a-Ti0.9Ge0.1Ox by r2SCAN+rVV10 (remark: a learned potential made the glass) -> density 4.015 g/cm^3, E 119.504 GPa, mean coordination of the cations 5.545, average bond length d_avg 1.924 Å, energy of formation -3.124 eV atom⁻¹
amorphous Hf51La29Sc20 oxynitride with 19% N by r2SCAN+rVV10 (remark: a learned potential made the glass) -> density 7.61 g/cm^3